Sb4SeS2Te3 (Cm) by rev-vdW-DF2 -> me* 0.19 m₀
Zn4Te3Se (R-3m) by r2SCAN+D3(BJ) -> me* 0.20 m₀
In6AsP5 (P31m) by DFT (PBEsol) -> me* 0.04 m₀
Zn2Ta3NbN8 (R-3m) by DFT (r2SCAN) -> me* 0.20 m₀